formula, space group, system, experiment, method, remark, result
CdSn5O6, Pmm2, -, -, DFT (r2SCAN), -, "near-Fermi-level density of states (DOS, window half-width ≈ 0.4 eV) 0.111 states/eV per atom"
Ni3In2Bi2, C2/m, "(001) surface, 5.2 Å film", -, DFT (PBE), -, mean NN distance 2.577 Å; film thickness t from the outermost nuclear positions 3.202 Å; shortest interatomic distance 2.488 Å
SrIn₂SbP, "P6₃mc, No. 186", "(112̄0) surface plane, 8.8 Å thick film", -, DFT (PBE), -, E_surf 0.52 J/m²
rock-salt PbS, -, -, "a = 5.94 Å (300 K), density = 7.6 g/cm³ (galena)", DFT (PBEsol), -, a-axis lattice constant 5.903 Å; density ρ 7.726 g/cm3; mean NN distance 2.951 Å; average distance from S to its 6 nearest neighbors 2.951 Å
ScAu₂In, -, "thin (110)-oriented layer, approximately 7 Å thick", -, AM05, -, E_vac − E_F 3.96 eV
ordered Ge₀.₅Si₀.₅O₂, "P2₁, No. 4", "neutral silicon vacancy (V(Si)), periodic cell with 24 atoms", -, DFT (PBEsol), -, total magnetic moment per cell 4 Bohr magnetons; highest spin magnetic moment among all atomic sites 0.798 Bohr magnetons
ordered Sb₄Te₁.₅Se₁.₅, "C2/m, No. 12", -, -, DFT-LDA, -, ΔE_f -0.12 eV atom⁻¹
WMoS3Te, P-6m2, "Sb substituting for S (site 1 of 3), 1 in 18", -, PET-OMat-S (machine-learned potential), doubtful: it includes the strain energy of another functional's geometry, substitution energy 2.06 eV
ScCu₂InO₄, "P3̄m1, No. 164", -, -, SevenNet-l3i5+D3(BJ) (machine-learned potential), -, B_0 135 GPa
NiMn, R-3m, "(10-10) surface, 3.5 Å film", -, DFT (PBEsol), doubtful, E_surf 3.15 J/m²
ordered W₀.₅Mo₀.₅N, "P6₃/mmc, No. 194", -, -, PET-MAD-S 1.6 (machine-learned potential), -, modulus of rigidity (Hill average) 162.6 GPa; Young's modulus (Voigt–Reuss–Hill average) 414.4 GPa; elastic stiffness constant C11 495.4 GPa; elastic stiffness constant C12 200.6 GPa; elastic stiffness constant C13 188.0 GPa; elastic stiffness constant C33 618.6 GPa
fluorite-type CoSi₂, -, "(111) surface plane, 9.3 Å thick film", -, vdW-DF, doubtful: it includes the strain energy of another functional's geometry, E_surf 1.34 J/m²
ordered TiGe₀.₅Si₁.₅, "P2/c, No. 13", -, -, SevenNet-l3i5 (machine-learned potential), -, cell volume per atom 14.6 Å^3/atom
ordered Bi₂S₁.₅Te₁.₅, "C2/m, No. 12", "nanosheet, 2-layer", -, DFT-LDA, -, valence band maximum below the vacuum level 5.64 eV
RuRh2CoAl4, P4mm, "(110) surface, 6.2 Å film", -, DFT (r2SCAN), -, "near-Fermi-level density of states (DOS, window half-width ≈ 0.2 eV) 0.575 states/eV per atom"
Zn₃STe₂, "P3m1, No. 156", "neutral tellurium vacancy (V(Te)) (site 2 of 4), periodic cell with 36 atoms", -, DFT (PBEsol), -, average outward relaxation of the first-neighbor shell around the defect -0.376 Å; maximum host-atom displacement Δr_max 0.651 Å
GeO₂, "I4₁/amd, No. 141", "(001) surface plane, 6.8 Å thick film", "GeO2 (rutile, P42/mnm): work function = 5.5 eV", RPBE, -, E_vac − E_F 6.47 eV
LaYNb2O8, C2, "Mo substituting for Nb (site 2 of 2), 1 in 4", -, r2SCAN+D3(BJ), -, total magnetic moment per cell 1 Bohr magnetons; highest spin magnetic moment among all atomic sites 0.451 Bohr magnetons
ordered In₀.₅Ga₀.₅P, "P3m1, No. 156", "neutral phosphorus vacancy (V(P)) (next to 1 Ga and 3 In), periodic cell with 36 atoms", -, PBE+D3(BJ), doubtful, total magnetic moment per cell 0.375 Bohr magnetons; highest spin magnetic moment among all atomic sites 0.022 Bohr magnetons
Pt2BiP3, P21, -, -, DFT (PBEsol), -, average distance from P to its 4 nearest neighbors 2.427 Å; average distance from Bi to its 4 nearest neighbors 2.630 Å
ordered Mg₀.₆Zn₀.₄O, "I4/mmm, No. 139", "(110) surface plane, 6.4 Å thick film", -, DFT (PBE), -, electron affinity 2.95 eV
YSc2AlN4, R3m, -, -, DFT (PBEsol), -, cell volume per atom 11.2 Å^3/atom
Sc₄Y₂O₉, "R3, No. 146", -, -, PBE0, -, computed largest E_g near the Fermi energy 6.153 eV; computed occupied-unoccupied gap 6.153 eV
ordered Ta₁.₅Nb₀.₅VN₃, "P321, No. 150", -, -, vdW-DF-cx, doubtful, "near-Fermi-level density of states (DOS, window half-width ≈ 0.4 eV) 0.208 states/eV per atom"
Ga2SeS, P3m1, "sheet, 1 layer", -, HSE06@PBE, doubtful, valence band maximum below the vacuum level 6.42 eV
wurtzite AlAs, "P6₃mc, No. 186", "(112̄0) surface plane, 12.1 Å thick film", AlAs (F-43m): electron affinity = 3.5 eV (approximate value), RPBE, -, electron affinity 3.56 eV
zinc-blende ZnO, -, -, "ZnO (zincite, P63mc): bulk modulus = 143.5 GPa (single crystal, 298 K, adiabatic)", PET-MAD-S 1.6 (machine-learned potential), -, B_0 147 GPa
4H-Ge, P63/mmc, "(0001) surface, 19.7 Å film, hydrogen-capped", -, DFT (PBEsol), -, electron affinity 4.17 eV
ZnWO₄, "C2/c, No. 15", "nanosheet, 1L", -, CHGNet 0.3.0+D3(BJ) (machine-learned potential), -, cleavage energy E_cl 0.41 J/m²
In₃P₂As, "Pmm2, No. 25", -, -, DFT (r2SCAN), -, a-axis lattice constant 4.225 Å; unit-cell parameter b 12.68 Å; cell parameter along the c axis 5.966 Å
ordered Hf₀.₅Ti₀.₅NCl, "P2₁/m, No. 11", -, -, PBE+D3(BJ), doubtful, electron band mass 0.53 m₀
ordered Sn₂.₅Ge₀.₅N₄, "Pm, No. 6", -, -, DFT (PBE), -, electron band mass 0.11 m₀